Calculated properties

* YbRu2P2 (I4/mmm): MS-B86bl D(E) averaged from about 0.4 eV below to about 0.4 eV above E_F 0.318 states/eV per atom
* Ca2Au4Ga3Sn (P-4m2), neutral Ca vacancy, 30-atom cell: AM05 D(E) averaged from about 0.4 eV below to about 0.4 eV above E_F 0.399 states/eV per atom
* VFe6Ga (P4/mmm), Zn substituting for Ga, 1 in 4: r2SCAN meta-GGA (remark: doubtful) D(E) averaged from about 0.4 eV below to about 0.4 eV above E_F 0.578 states/eV per atom, spin polarization around the Fermi energy -25.70 %, total spin magnetic moment of the cell 52.55 μ_B, maximum local spin moment 2.714 μ_B
* D022 niobium trialuminide, Re_Nb, 1/9 substitution: r²SCAN+rVV10 D(E) averaged from about 0.4 eV below to about 0.4 eV above E_F 0.212 states/eV per atom
* Ca-La-Bi compound CaLaBi6 (P4/mmm, no. 123), In_Bi (next to 8 Bi and 4 Ca), 1/24 substitution: DFT (PBEsol) D(E) averaged from about 0.4 eV below to about 0.4 eV above E_F 0.561 states/eV per atom
* Ta2W2Se7Te (Pm), neutral Te-on-Ta antisite (next to 6 Se), 24-atom cell: optB88-vdW D(E) averaged from about 0.4 eV below to about 0.4 eV above E_F 0.441 states/eV per atom
* Sr2Pd4GeBi3 (P-4m2): r²SCAN+SOC D(E) averaged from about 0.4 eV below to about 0.4 eV above E_F 0.481 states/eV per atom
* Ru-Co-Ag compound Ru6CoAg (P4/mmm, no. 123), neutral Ag_Co, 32-atom simulation cell: DFT (PBEsol) D(E) averaged from about 0.4 eV below to about 0.4 eV above E_F 1.335 states/eV per atom
* BaAg4As2 (barium silver arsenide) (P42/mnm, no. 136): HSE06 hybrid DFT D(E) averaged from about 0.4 eV below to about 0.4 eV above E_F 0.147 states/eV per atom
* La5Sb3Br (P63/mcm, no. 193), neutral Br_Sb, 36-atom simulation cell: DFT (PBEsol) D(E) averaged from about 0.4 eV below to about 0.4 eV above E_F 0.759 states/eV per atom
* TiNbCAs (P63mc, no. 186): DFT (PBEsol) D(E) averaged from about 0.4 eV below to about 0.4 eV above E_F 0.323 states/eV per atom
* Ta2W3CrN6 (C2/m): DFT (PBEsol) D(E) averaged from about 0.4 eV below to about 0.4 eV above E_F 0.417 states/eV per atom
* TiMo3Ge8 (titanium molybdenum germanide) (Pm, no. 6): r2SCAN meta-GGA D(E) averaged from about 0.4 eV below to about 0.4 eV above E_F 0.383 states/eV per atom, TiGe2–MoGe2 mixing energy (Pnma endmembers as reference) 31.68 meV/atom
* Mg-Ti-Pd-In compound MgTiPdIn (P4mm, no. 99), Ge_In, 1/8 substitution: optPBE-vdW D(E) averaged from about 0.4 eV below to about 0.4 eV above E_F 0.814 states/eV per atom
* FePtPdNi5 (P4/mmm), Mn substituting for Fe, 1 in 4: DFT (PBEsol) D(E) averaged from about 0.4 eV below to about 0.4 eV above E_F 1.221 states/eV per atom, spin polarization around the Fermi energy -37.17 %, total spin magnetic moment of the cell 25.99 μ_B, maximum local spin moment 3.151 μ_B
* Zr5Pb3As (zirconium lead arsenide) (P63/mcm, no. 193), neutral Pb_Zr (7-fold site), 36-atom simulation cell: HSE06 hybrid DFT D(E) averaged from about 0.4 eV below to about 0.4 eV above E_F 0.420 states/eV per atom